First-principles data

| crystal | case | functional | remark | result |
|---|---|---|---|---|
| near-interfacial V_O defect with one H atom added, a-SiO2 on a-InGaZnO4, model #2 | 3.2 Å into the amorphous InGaZnO4 from interface 1 | DFT (r2SCAN) | one site in one model; includes a wider rearrangement of the stack; not checked against measurements | binding energy of H relative to a free H atom (positive if bound), charge state +1 before and after binding 4.16 eV |
| Sn_Ga with added H near the a-Al2O3/a-InGaZnO4 interface | 6.9 Å into the amorphous InGaZnO4 from interface 1 | HISS | one site in one model; includes a wider rearrangement of the stack; not checked against measurements | energy required to remove the H atom to a free atom, with the Fermi level at the VBM of amorphous InGaZnO4 6.39 eV; energy required to remove the H atom to a free atom, with the Fermi level at midgap of amorphous InGaZnO4 4.61 eV; E_b(H) at E_F = E_C of a-InGaZnO4 (vs. free H atom, E_b > 0 means bound) 2.84 eV |
| SiO2 on Si(001) (model 3) | Si dangling bond (backed by three Si, a centre of the Pb family) with added H near the interface, 0.9 Å into the Si from interface 1 | HISS | one site in one model; a lower structure may be missing; the same calculation in HSE06 missed its lab check | binding energy of H relative to a free H atom (positive if bound), charge state 0 before and after binding 3.50 eV; binding energy referenced to a single H atom in vacuum (p-type limit with E_F at the Si VBM, positive for exothermic binding) 3.43 eV; binding energy relative to an isolated H atom with the Fermi level at Si midgap (positive = bound) 3.50 eV; binding energy E_b with respect to a free H atom (E_F at the Si CBM, E_b > 0 if bound) 3.29 eV |
| Sn_Zn with added H near the a-Al2O3/a-InGaZn4O7 interface | 0.3 Å into the amorphous InGaZn4O7 from interface 1 | HISS | one site in one model; its depth differs with its charge; not checked against measurements | energy required to remove the H atom to a free atom, with the Fermi level at the VBM of amorphous InGaZn4O7 5.40 eV; energy required to remove the H atom to a free atom, with the Fermi level at midgap of amorphous InGaZn4O7 3.70 eV |
| H-decorated O vacancy near the interface of amorphous HfO2 on amorphous In3GaZn2O8 | 2.9 Å into the amorphous In3GaZn2O8 from interface 1 | hybrid DFT (HSE06) | one site in one model; includes a wider rearrangement of the stack; a lower structure may be missing; the passivant doesn't stay bonded at the defect; its depth differs with its charge; not checked against measurements | energy required to remove the H atom to a free atom, with the Fermi level at the VBM of amorphous In3GaZn2O8 4.94 eV; energy required to remove the H atom to a free atom, with the Fermi level at midgap of amorphous In3GaZn2O8 3.81 eV; E_b(H) at E_F = E_C of a-In3GaZn2O8 (vs. free H atom, E_b > 0 means bound) 2.67 eV |
| Ti_In with added H near the a-Al2O3/a-In3GaZn2O8 interface | 2.3 Å into the amorphous In3GaZn2O8 from interface 1 | HISS | one site in one model; not checked against measurements | energy required to remove the H atom to a free atom, with the Fermi level at the VBM of amorphous In3GaZn2O8 5.82 eV; energy required to remove the H atom to a free atom, with the Fermi level at midgap of amorphous In3GaZn2O8 4.22 eV; E_b(H) at E_F = E_C of a-In3GaZn2O8 (vs. free H atom, E_b > 0 means bound) 2.63 eV |